Calculations on cubic NaCl (100) grown on orthorhombic InBr (010) with r2SCAN+rVV10 with HSE06 band edges yield a valence-band edge of NaCl above that of InBr of -3.23 eV and a conduction-band edge of NaCl above that of InBr of 2.15 eV.
Calculations on rhombohedral BaSiF6 (11-20) grown on hexagonal CaIn2P2 (0001) with r2SCAN+rVV10 with HSE06 band edges yield a valence-band edge of BaSiF6 above that of CaIn2P2 of -6.59 eV and a conduction-band edge of BaSiF6 above that of CaIn2P2 of 2.59 eV.
With r2SCAN+rVV10 with HSE06 band edges, we obtain for cubic SrTiO3 (110) grown on orthorhombic BaZnF4 (110) a valence-band edge of SrTiO3 above that of BaZnF4 of 1.80 eV and a conduction-band edge of SrTiO3 above that of BaZnF4 of -2.03 eV.
Calculations on cubic LiBr (100) grown on cubic GaSb (100) with r2SCAN+rVV10 with HSE06 band edges yield a valence-band edge of LiBr above that of GaSb of -3.31 eV and a conduction-band edge of LiBr above that of GaSb of 2.20 eV.